formula & symmetry & functional & result \\
\hline
monoclinic CsPd$_2$Cl$_8$ & P2/m & r2SCAN+rVV10 & imaginary dielectric function ε$_2$ (interband only) at 3 eV 1.5; imaginary dielectric function ε$_2$ (interband only) at 5 eV 2.2 \\
trigonal Sc$_2$Ir$_3$Ga & P$\bar{3}$m1 & r²SCAN & imaginary dielectric function ε$_2$ (interband only) at 0.5 eV 74; imaginary dielectric function ε$_2$ (interband only) at 0.75 eV 60; imaginary dielectric function ε$_2$ (interband only) at 1 eV 55; imaginary dielectric function ε$_2$ (interband only) at 1.25 eV 48; imaginary dielectric function ε$_2$ (interband only) at 1.5 eV 37; imaginary dielectric function ε$_2$ (interband only) at 2 eV 18 \\